{"formula": "VTeI", "sg": "P21/m", "case": "ultrathin sheet, number of layers: 1", "xc": "rev-vdW-DF2", "ionization potential [eV]": 4.99}
{"formula": "Mn2ZnGa", "sg": "Fm-3m", "case": "Fe substituting for Mn, 1 in 16", "xc": "DFT (PBEsol)", "lattice constant a [Å]": 5.833, "mean distance from the doped site to its 8 nearest neighbours [Å]": 2.501, "change in volume per atom [%]": -0.330}